Computed values

| formula | symmetry | system | method | remark | result |
|---|---|---|---|---|---|
| amorphous Si₂N₂O with 1.7 × 10¹⁴ NH₂/cm², 3.4 × 10¹⁴ OH/cm² and 3.4 × 10¹⁴ NH/cm² | - | etch step (*NH)2(*O)Si(OH) + HCl(g) → (*NH)2SiCl(OH) + *OH (HCl breaking the Si-O back bond), at the Si that starts bonded to O at 1.62, O at 1.66, N at 1.70 and N at 1.73 Å, whose 1.66 Å bond breaks, 1.18 nm² cell | rev-vdW-DF2//r²SCAN+rVV10 | r2SCAN+rVV10 missed its lab check on barriers; a higher saddle may lie on the way; its edge-sharing tetrahedra may be unusually reactive; one patch of a glass that a learned potential made; one site of one small amorphous model; the saddle covers only a later part of the step; the saddle covers only part of the step; the surface is metastable, as it has a lower form | reverse activation energy 0.89 eV |
| a free-standing (001) film of 6 cation layers cut from tetragonal (P42/nmc) HfO2 | - | indexed on a 3.6 × 3.6 × 5.2 Å cell, with 1 HCl taken up on each face per 25 Å² cell | one-shot HSE06 on r²SCAN+rVV10 orbitals and geometries | not checked against measurements; the film left that phase as it relaxed, and what it became depends on the search; sensitive to the arrangement of H; the k-mesh can miss a band edge | mean ionization potential (IP) of the top and bottom surfaces 8.47 eV; electron affinity χ (two-surface average) 3.15 eV |
| the reaction Ni(tmeda)Cl2* → Ni(CH3N(CH2)CH2CH2N(CH3)CH3)Cl2* + H* on Al/Ni-terminated NiAl(110) precovered with 7.3 CH3 per nm² | - | 1.64 nm² cell, tmeda: tetramethylethylenediamine | RPBE//rev-vdW-DF2 | any barrier to entering the layer is left out; may be bound too weakly, as this method favours another spin; further bonds break past the saddle | energy of the activated complex relative to the reactant in the gas phase 2.40 eV |
| BAs (F-43m) with Mg on 3.12% of the B sites (1.1×10²¹ cm⁻³) | - | periodic array of neutral dopants, at the undoped r2SCAN lattice, no spin-orbit coupling | LAK on r²SCAN geometries | the same calculation in HSE06 missed its lab check; the mass is rough, as the band is strongly mixed | hole Drude effective mass 0.417 m0; Drude plasma frequency 1.94 eV |
| F at the coincidence interface of Ir(111) with β-Si3N4(0001) | - | one solute atom per 1.60 nm², matched at 25:3 surface cells, rotated by 30°, Si3N4 strained by 3.2% and 3.2% | RPBE | not checked against measurements; an idealized interface, with no sites tried inside the Si3N4 | segregation energy at the most stable site, relative to a substitutional site in bulk Ir (negative = favorable segregation) -4.31 eV |
| an extra In atom in amorphous Zr2Al2O7 | - | charge 0, mean over cells' lowest sites | r2SCAN meta-GGA | not checked against measurements; a learned potential made the glass; charge or spin leaves the guest in some cells | dissolution energy relative to bulk In 2.71 eV; insertion energy relative to an isolated In atom 0.31 eV |
| monoclinic ZrO₂ | - | (C_O + Cl_O) complex, charge 0, spin 1/2, on the O site with 4 Zr at a mean 2.21 Å and the O site with 3 Zr at a mean 2.09 Å, about C1 symmetry, nucleus: Zr with 5 O at 2.06 to 2.26 Å, 1 C at 2.31 Å and 1 Cl at 2.43 Å, 2.31 Å from the atom with the most spin | HSE06 hybrid DFT | this charge is never the stable one; the isotropic part lacks core polarization | b(⁹¹Zr) (axial hf coupling, A∥ = a + 2b) -4.37 MHz |
| bare Ir(111) surface | - | ordered monolayer of the amine C6H7N (R-NH2 → RNH2*, R = phenyl), 4.49 molecules per nm², 2 per cell | r²SCAN+rVV10 on rev-vdW-DF2 geometries | this kind of calculation missed its lab check; such changes were mostly too negative; not every molecule is bonded to the surface | overlayer-induced change in work function ΔW -2.07 eV |
| MgCl₂ surface with (10-14) orientation | - | ligand transfer Cl* + Si(CH3)3(NMe2) → NMe2* + SiCl(CH3)3, which hands NMe2 to a top Mg atom (originally bonded to 5 Cl), 1.56 nm² cell | RPBE//r²SCAN+rVV10 | not checked against measurements | energy of adsorption before the reaction step (negative if bound) 0.11 eV; ΔEr from isolated reactants to desorbed products 0.50 eV; energy change from the separated reactants to the products as adsorbed, desorption not included 1.99 eV |
| β-Si₃N₄(0001) slab with 6.0 NH₂ and 6.0 NH surface sites per nm² | - | reaction N-H* + N-Si(NH2)3* → (N)2Si(NH2)2* + NH3 (condensation; following N-H* + SiCl4 → N-SiCl3* + HCl and then N-SiCl3* + NH3 → N-SiCl2(NH2)* + HCl and then N-SiCl2(NH2)* + NH3 → N-SiCl(NH2)2* + HCl and then N-SiCl(NH2)2* + NH3 → N-Si(NH2)3* + HCl; the grafted Si is bonded to one NH of the surface), 1.50 nm² cell | r²SCAN+rVV10 | - | post-reaction bond distance R(Si-N) of the newly formed bond 1.74 Å |
| vitreous GeSe | - | reaction Ge-Ge + HCl → Ge-Cl + H-Ge of one molecule with one Ge-Ge bond, at one 2.6 Å bond picked for a low transition state, with the attacked Ge bonded to 3 Se and 1 Ge, and the leaving Ge to 2 Se and 1 Ge at angles of 92° and 93° to the bond | rev-vdW-DF2 on r²SCAN+rVV10 geometries | not checked against measurements; a learned potential made the glass | encounter complex energy relative to the infinitely separated molecule and glass 0.00 eV |
| HfN | No. 225 | vanadium at an interstitial site | optB86b-vdW on r²SCAN geometries | not checked against measurements | dissolution energy of V, referenced to bulk V 8.38 eV |
| BN | No. 216 | (Mg_B + Si_B) complex, charge 0, C1 but nearly Cs symmetry | HSE06 at r²SCAN's lattice | - | interatomic distance d_Si–N from the defect Si, averaged over 4 adjacent N atoms 1.674 Å |
| N3≡Ga• + OH near the polar-face Si₃N₄/GaN interface | - | 0.6 Å into the GaN from interface 1, the Ga face, (0001), of GaN against Si3N4 | HSE06 hybrid DFT | one site in one model; the site was built around H, so may be tight; a lower structure may be missing; the passivant also bonds to other atoms; its depth differs with its charge; not checked against measurements | ΔE_pass vs. O₂ and H₂ molecules, Fermi level at the GaN midgap (exothermic < 0) -3.91 eV; energy of passivation by H₂O with release of 1/2 H₂ (exothermic if negative), Fermi level at mid-gap of GaN -1.30 eV |
| Ni₃Al | No. 221 | L12 structure, in tension along [111], other stresses relaxed | DFT (PBEsol) | past the first instability in PBEsol | spacing of the Ni-Ni neighbours stretched most by the load at 27.5% strain in tension 2.945 Å; spacing of the Ni-Ni neighbours stretched most by the load at 30% strain in tension 2.989 Å |
| Cu diffusion along the coincidence interface of Al(111) with Ti-terminated TiN(111) | - | matched at 13:12 surface cells, rotated by 16.1°, TiN strained by -1.7% and -1.7% | DFT (PBEsol) | the same calculation in r2SCAN missed its lab check; an idealized interface | segregation energy from the Al lattice interior, most stable bulk site as reference (negative = stable segregation) -0.16 eV |